Simulation summary

Task: estimate the HSE06 on r²SCAN geometries result for 3C-SiC (space group F-43m) doped with 3.0×10²¹ cm⁻³ Ti occupying 6.25% of the C sites (neutral dopants in a periodic supercell, lattice constants fixed at the undoped r2SCAN values, 3m site symmetry, without SOC) (remark: not checked against measurements; the valence band edge is ill-defined).
Answer: lowest Ti d-level centroid in the CB, E − E_VBM 3.45 eV, bottom of the lowest Ti d level in the conduction band, above the valence band edge 3.02 eV, upper edge of the lowest Ti d-derived band in the conduction band, above the VBM 3.76 eV, occupation of the lowest conduction-band Ti d level 0.0 % and localisation on the Ti atom of the lowest Ti d band in the conduction band 40 %

Task: estimate the ωB97M(2) with measured sublimation enthalpies and rev-vdW-DF2's formation energy of the solid result for the reaction Ti(N(CH3)2)3Cp(g) + 4 SiH3Cl(g) → TiSi2(s) + CpH(g) + 3 CH3NCH2(g) + 2 SiCl2(g) + 7 H2(g) (remark: the same calculation in ωB97M-V missed its lab check).
Answer: 298 K reaction enthalpy 6.27 eV

Q: What does ωB97X-D3(BJ) give for the vapor-phase conversion of Ta(CH3O)5 and Al(CH3)3 into Ta(CH3O)4(CH3) and Al(CH3O)(CH3)2 by exchange of ligands?
A: The d(Ta-O) for the reacting bond of reactant 1 is 1.92 angstrom, the first-reactant Mayer bond order for the Ta–O bond that undergoes reaction is 1.05, the Ta partial charge in the first reactant (Hirshfeld scheme) is 0.87 e, the bond distance d(Al–C) (reactant 2, reacting bond) is 1.96 angstrom, the Mayer bond order (MBO) of the reactive Al–C bond in the second reactant is 1.05 and the q(Al) (Hirshfeld, second reactant) is 0.59 e.

Q: What does r²SCAN+rVV10//rev-vdW-DF2 give for Al(C2H5)3 adsorbed at Al/Ni-terminated NiAl(110) with 1.2 nm⁻² of pre-adsorbed iPr-dad (1.64 nm² cell, iPr-dad: 1,4-diisopropyl-1,4-diazabutadiene) (remark: the same calculation in rev-vdW-DF2 missed its lab check on clean surfaces)?
A: The chemisorption or physisorption energy (negative if bound) is -1.47 eV.

Task: estimate the r²SCAN result for Mo interstitial in a-ZrO2 (net charge +4, mean of per-cell minimum-energy sites) (remark: a learned potential made the glass).
Answer: net Bader charge of Mo 2.26 e and N↑ − N↓ 2 μ_B

Task: estimate the binary-encounter-Bethe (BEB) theory on G0W0 levels//ωB97X-D3(BJ) result for gaseous TaH (name: tantalum monohydride) (remark: not checked against measurements; a ground state's spin is unsure).
Answer: total cross section for ionization by electron impact at 8 eV 0.379 Å², total cross section for ionization by electron impact at 10 eV 1.62 Å², total cross section for ionization by electron impact at 12 eV 2.75 Å², total cross section for ionization by electron impact at 15 eV 4.34 Å², total cross section for ionization by electron impact at 20 eV 6.07 Å² and total cross section for ionization by electron impact at 30 eV 7.62 Å²

Q: What does r²SCAN with HSE06 band edges give for interstitial Ar in α-AlF3 (space group R-3c) (remark: a lower state may be missing; the carriers may be the host's own; a charge may not be stable; such peaks were too low in GaN)?
A: The luminescence band maximum for radiative capture of an electron by the defect with charge +1 is 7.55 eV.

Task: estimate the rev-vdW-DF2 result for gaseous Au(C9H18N2)(hmds) (C9H18N2 has SMILES CC(C)N1[C-]=[N+](C(C)C)CC1) (from the crystal with space group C2/c, 2 formula units per primitive cell).
Answer: lowest normal-mode frequency (harmonic) 13 cm-1

Q: What does DD-PBE0 on HSE06 geometries give for interstitial vanadium (V, which isn't a vacancy) in zinc-blende SiGe (space group F-43m) (an ordered alloy, charge 0, spin 1/2, about C3v symmetry, nucleus: V with 4 Si at 2.42 to 2.53 Å and 6 Ge at 2.78 to 2.85 Å, part of the defect and with the most spin) (remark: not checked against measurements; the ground state is unsure)?
A: The ⁵¹V quadrupolar coupling constant is -1.66 MHz.

Q: What does HSE06 give for zinc incorporated on the gallium sublattice complexed with zinc incorporated on the gallium sublattice (ZnGa–ZnGa) in wurtzite GaN (charge -1, spin 1/2, about Cs symmetry, nucleus: Ga with 4 N at 1.92 to 1.95 Å, 1.92 Å from the atom with the most spin)?
A: The C_Q(⁶⁹Ga) is -5.32 MHz, the asymmetry parameter η is 0.47, the net unpaired spin inside the atomic Voronoi polyhedron is -0.005 electrons, the local s-channel spin population (PAW-sphere projection) is -0.005 electrons, the PAW-sphere p spin population of the atom is -0.010 electrons and the d-projected spin magnetization within the atom's PAW sphere is 0.008 electrons.

Task: estimate the HSE06 result for a regular Hf atom (as a self-trapping site) near the interface of HfO2/SiO2 on Si0.75Ge0.25(001) strained to Si (0.7 Å into the amorphous SiO2 from interface 2, the first interface of SiO2 with HfO2, at a site bonded to 5 O) (remark: one site in one model; one charge is only metastable; this method missed its lab check; includes rebonding).
Answer: defect transition level above the valence band of Si0.75Ge0.25 for charge -1 → 0, without lattice relaxation after the transition 0.03 eV, structural relaxation energy after vertical charging, q = -1 to q = 0 1.40 eV and mass-weighted distortion ΔQ (0/-1) 6.4 amu^½ Å

Q: What does r²SCAN molecular dynamics give for one impact of a neutral 25 eV Ar atom on rearranged amorphous SiO2 with OH (incidence along the surface normal, lateral distance 1.06 Å to the O atom 2.2 Å below the top and 1.50 Å to the Si atom 2.4 Å below the top, slab temperature 0 K) (remark: not checked against measurements; one trajectory, not a mean; a learned potential made the glass)?
A: The Ar reflection angle (from the surface normal) is 46 ° and the angle between the incoming and outgoing velocity vectors of the reflected argon is 134 °.

Q: What does HSE06 ΔSCF on r²SCAN+rVV10 geometries give for a surface Al atom (bonded to 3 N; 2.1 Å below the adsorbate-free surface's top heavy atom) beside reacted InMe3 (split into C2H6In (on Al and F) and CH3 (on Al)) on partially F-terminated AlN(0001) (three F to every four top Al atoms) (surface coverage 1.00 nm⁻²) (remark: its lab check passed, but had no case like this; the slab has an unscreened polarization field; the slab's own field lowers the top's lines by roughly 0.55 eV against the substrate's; its calibration, in a metal, may not carry over; other products may be lower)?
A: The Al 2p3/2 core-level binding energy (CLBE, from the surface's pre-adsorption vacuum level, aligned to one measured peak) is 80.74 eV.

Q: What does r²SCAN give for an O atom (bonded to 1 In and 2 Zn; 3.77 Å from the defect) at an O vacancy (charge +2; the missing O was bonded to 1 Ga and 2 Zn; nearest metals Zn at 2.0 Å, Ga at 2.4 Å, Zn at 2.7 Å, Zn at 2.8 Å and Ga at 3.3 Å) in amorphous indium gallium zinc oxide with an atomic ratio of In:Ga:Zn = 2:1:3 (remark: such values missed their lab check; a learned potential made the glass; includes a lasting rearrangement of the glass)?
A: The ¹⁷O QCC (C_Q) is 4.24 MHz and the electric field gradient asymmetry parameter is 0.73.

Task: estimate the ωB97M-V/SMD//B3LYP-D4 with no outer waters result for aqueous [WCl2(OH)3(H2O)]⁻ (octahedral, triplet).
Answer: ε_HOMO -7.249 eV, LUMO energy level (E_LUMO, potentially a diffuse state) 0.642 eV, continuum-model energy of solvation -288.7 kJ mol⁻¹ and total dipole moment (COM origin) 9.00 D

Task: estimate the ωB97M-V/SMD//B3LYP-D4 result for aqueous-phase oxidation of the Si-Si bond of Si(OH)3-Si(SiH3)(GeH3)2 (SiGe cluster model) by PAA (microsolvated by 3 additional H2O, c(etchant) = 1 mol/L, oxidation in multiple steps) (remark: this method missed its lab check).
Answer: ΔE_el(separated reactants → product complex) -582.9 kJ mol⁻¹

Task: estimate the HSE06-D3(BJ) on r²SCAN+rVV10 geometries result for a bilayer of WSiGeN4 (N-Ge-N-W-N-Si-N from the bottom) on WSi2N4 in AbBcBbA CaAbAaC stacking (sites lettered from the bottom, anions in capitals, strained to a common lattice) (remark: not checked against measurements; sensitive to the layer spacing, which this method didn't relax).
Answer: ΔE w.r.t. AbBcBbA BcCaCcB stacking 6.75 meV per unit cell

Task: estimate the RPBE result for diffusion of the Si self-interstitial along the coincidence interface of tetragonal MoSi2(110) with N-terminated WC-type TaN(0001) (4:9 supercell match, relative rotation 0.1°, with the strain (2.8% and 2.5%) applied to TaN) (remark: the same calculation in r2SCAN missed its lab check; an idealized interface).
Answer: defect formation energy at the boundary minus that of the same defect in bulk MoSi2 -5.43 eV

Q: What does harmonic transition-state theory on r²SCAN+rVV10//rev-vdW-DF2 give for the reaction Ru(C6H6)(chd)* → Ru(chd)* + C6H6* on Al-terminated RuAl(100) precovered with 4.3 C2H5 per nm² (1.61 nm² cell, chd: 1,3-cyclohexadiene) (remark: the same calculation in rev-vdW-DF2 missed its lab check on clean surfaces' barriers; the barrier may be too high, as the path starts above the reactants' lowest state; the saddle has no imaginary mode on a rigid slab; may be too fast, as any rise to the separated fragments isn't counted)?
A: The lg(k_fwd/s⁻¹) at 200 °C is -8.4, the lg(k_fwd/s⁻¹) at 300 °C is -4.9, the lg(k_fwd/s⁻¹) at 400 °C is -2.5 and the log10 of the reactive sticking coefficient at 300 °C, neglecting site blocking by the layer is -17.2.

Q: What does PBEsol on r²SCAN geometries give for one impact of a neutral 50 eV Ar atom on bare Ru(0001) slab (θ_i = 0° from the normal, aim point 0.1 Å off the topmost Ru, impact parameter b = 0.10 Å (top Ru) and 1.48 Å (Ru, 2.0 Å deep), T_slab = 0 K, at peak projectile force F_max) (remark: not checked against measurements; one trajectory, not a mean)?
A: The relative potential energy (reference: substrate at rest, projectile far from the surface) is 35.88 eV.

Q: What does DD-PBE0 give for O_i defect in amorphous In-Ga-Zn oxide, cation ratio In:Ga:Zn = 2:1:2 (remark: a learned potential made the glass; not checked against measurements; it may sooner change its charge at some sites; a lower hop is often missed)?
A: The standard deviation over sites of the lowest single-hop barrier (charge -2, the spare oxide ion moves on) is 0.25 eV.

Task: estimate the optB88-vdW//rev-vdW-DF2 result for the reaction H2* + Br* → HBr* + H* on Al-terminated D023-ZrAl3(110) (remark: the same calculation in rev-vdW-DF2 missed its lab check; the saddle has no imaginary mode on a rigid slab).
Answer: E_TS − E_IS, with the reactants adsorbed separately as the initial state 1.59 eV

Task: estimate the HSE06 result for fluorine incorporated on the oxygen sublattice complexed with yttrium incorporated on the zirconium sublattice (FO–YZr) in monoclinic ZrO2 (space group P21/c, #14) (charge -1, spin 1/2, on the O site with 3 Zr at a mean 2.09 Å, about C1 symmetry, nucleus: Zr with 7 O at 2.08 to 2.26 Å, 3.24 Å from the atom with the most spin) (remark: hardly checked against measurements for such a metal; much of the isotropic part may be the PAW potential's error; the isotropic part is numerically unsure by about 3 MHz; the orbital term is left out, and may be large; the isotropic part lacks core polarization).
Answer: a_iso(⁹¹Zr) 30.9 MHz

Q: What does PBEsol on HSE06 geometries give for Sn on Ga's site next to Zn on Ga's site in beta-Ga2O3 (space group C2/m) (charge +1, spin 1/2, on the Ga site with 4 O at a mean 1.84 Å and the Ga site with 6 O at a mean 2.00 Å, about Cs symmetry, nucleus: Sn with 6 O at 2.01 to 2.10 Å, part of the defect, 3.73 Å from the atom with the most spin) (remark: the isotropic part lacks core polarization)?
A: The isotropic ¹¹⁹Sn hyperfine coupling constant A_iso is 11.2 MHz and the ¹¹⁹Sn dipolar hyperfine coupling T (A∥ = a_iso + 2T) is -0.07 MHz.